Within hybrid DFT (HSE06), a Si dangling bond (backed by two Si and one Ge) with added Cl near the interface of HfO2/SiO2 on Si0.5Ge0.5(001) strained to Si (depth 0.6 Å in Si0.5Ge0.5 from interface 1, upper Si0.5Ge0.5(001)/SiO2 interface) (remark: one site in one model; the site was built around H, so may be tight; a lower structure may be missing; not checked against measurements) is found to have a passivation reaction energy (negative if exothermic) exchanging atoms with Cl2 molecules (Fermi level at mid-gap of Si0.5Ge0.5) of -2.66 eV and a passivation reaction energy (negative if exothermic) from HCl, releasing 1/2 H2 (Fermi level at mid-gap of Si0.5Ge0.5) of -1.68 eV.
Within hybrid DFT (HSE06), O vacancy with 2 added Cl atoms near the amorphous SiO2/amorphous InGaZnO4 interface (in the amorphous InGaZnO4, 1.3 Å away from interface 1) (remark: one site in one model; a lower structure may be missing; includes a wider rearrangement of the stack; not checked against measurements) is found to have a passivation reaction energy (negative if exothermic) exchanging atoms with Cl2 molecules (Fermi level at mid-gap of amorphous InGaZnO4) of 0.62 eV and a passivation reaction energy (negative if exothermic) from 2 HCl, releasing H2 (Fermi level at mid-gap of amorphous InGaZnO4) of 2.58 eV.
Within DFT (r2SCAN), a Ge dangling bond (backed by two Ge and one Si) with added Cl near the interface of SiO2 on relaxed Si0.25Ge0.75(001) (0.5 angstroms inside the Si0.25Ge0.75 from interface 2) (remark: one site in one model; the site was built around H, so may be tight; a lower structure may be missing; not checked against measurements) is found to have a passivation reaction energy (negative if exothermic) exchanging atoms with Cl2 molecules (Fermi level at mid-gap of Si0.25Ge0.75) of -2.08 eV and a passivation reaction energy (negative if exothermic) from HCl, releasing 1/2 H2 (Fermi level at mid-gap of Si0.25Ge0.75) of -1.11 eV.
Within DFT (r2SCAN), V_O + Cl near the interface of amorphous SiO2 on beta-Ga2O3(-201) (1.0 Å from interface 1 on the β-Ga2O3 side) (remark: one site in one model; not checked against measurements) is found to have a passivation reaction energy (negative if exothermic) exchanging atoms with Cl2 molecules (Fermi level at mid-gap of β-Ga2O3) of -2.84 eV and a passivation reaction energy (negative if exothermic) from HCl, releasing 1/2 H2 (Fermi level at mid-gap of β-Ga2O3) of -1.87 eV.
a near-interface V_O–Cl defect in an a-Al2O3/ML MoS2 stack (in the amorphous Al2O3, 1.5 Å away from interface 1) was studied in HSE06+D3(BJ) (remark: one site in one model; includes a wider rearrangement of the stack; a lower structure may be missing; not checked against measurements), where its passivation reaction energy (negative if exothermic) exchanging atoms with Cl2 molecules (Fermi level at mid-gap of monolayer MoS2) equals -1.96 eV and its passivation reaction energy (negative if exothermic) from HCl, releasing 1/2 H2 (Fermi level at mid-gap of monolayer MoS2) equals -0.99 eV.
Within hybrid DFT (HSE06), a Ga dangling bond with three N back-bonds plus an added Cl atom near the interface between SiO2 and the polar faces of Al0.25Ga0.75N (0.6 Å deep in Al0.25Ga0.75N, measured from interface 1, its cation face (0001) adjoining SiO2) (remark: one site in one model; the site was built around H, so may be tight; a lower structure may be missing; the passivant doesn't stay bonded at the defect; the defect moves or rebonds away from this site; not checked against measurements) is found to have a passivation reaction energy (negative if exothermic) exchanging atoms with Cl2 molecules (Fermi level at mid-gap of Al0.25Ga0.75N) of -1.17 eV and a passivation reaction energy (negative if exothermic) from HCl, releasing 1/2 H2 (Fermi level at mid-gap of Al0.25Ga0.75N) of -0.19 eV.
Within HISS, an N vacancy with added Cl near the SiO2/Si3N4 interface (in the amorphous SiO2, 1.1 Å away from interface 1) (remark: one site in one model; the defect moves or rebonds away from this site; its rebonding leaves an atom further out short of a bond; not checked against measurements) is found to have a passivation reaction energy (negative if exothermic) exchanging atoms with Cl2 molecules (Fermi level at mid-gap of amorphous Si3N4) of 0.44 eV and a passivation reaction energy (negative if exothermic) from HCl, releasing 1/2 H2 (Fermi level at mid-gap of amorphous Si3N4) of 1.45 eV.